Computed values

Task: estimate the HSE06 hybrid DFT result for ZrIr2Zn [P4/mmm].
Answer: energy of formation -0.81 eV/atom

Q: What does GGA-PBEsol give for Al2TaC3 [P-3m1] (-1% biaxial strain in the (10-10) plane)?
A: The volume is 10.0 Å³/atom.

Task: estimate the PET-MAD-S 1.6 (machine-learned potential) result for CaRh2TlSi [I4mm] (at 5 GPa).
Answer: volume 18.5 Å³/atom

Q: What does r2SCAN+D3(BJ)-ATM give for MgZnO2 [Pmc2_1]?
A: The energy of formation is -2.27 eV/atom.

Task: estimate the SevenNet-l3i5+D3(BJ) (machine-learned potential) result for HfSn3O8 [P-4m2] (-1.5% uniaxial strain along [001]).
Answer: volume 13.9 Å³/atom

Task: estimate the HSE06 hybrid DFT result for CdPbF6 [R-3] (remark: doubtful: it includes the strain energy of another functional's geometry).
Answer: energy of formation -2.11 eV/atom

Q: What does DFT-LDA give for Co3Si [P6_3/mmc] (+3% biaxial strain in the (10-10) plane)?
A: The density of states within about 0.2 eV of the Fermi level is 1.237 states/eV per atom, the energy relative to the unstrained cell is 28.18 meV/atom and the mean in-plane stress, positive in tension is 14.76 GPa.

Task: estimate the DFT-LDA result for MgCd3S2Se2 [R3m].
Answer: mean electron mass 0.09 m_e

Q: What does HSE06 hybrid DFT give for rock-salt TaC [Fm-3m] (-1.5% uniaxial strain along [111])?
A: The density of states within about 0.2 eV of the Fermi level is 0.256 states/eV per atom, the mean Fermi velocity is 11.64 10⁵ m/s, the energy relative to the unstrained cell is 3.944 meV/atom and the uniaxial stress, positive in tension is -7.768 GPa.

Q: What does GGA-PBEsol give for Ba2OsBiO6 [R-3] (at 3 GPa) (remark: not the ground state)?
A: The largest spin moment on one atom is 1.489 μB.

Task: estimate the revPBE0 result for MgY2F8 [C2/m] (+1.5% uniaxial strain along [010]).
Answer: calculated band gap 10.48 eV

Task: estimate the PET-OMAD-S (machine-learned potential) result for Co3PtSi8 [Pm-3m].
Answer: bulk modulus 159 GPa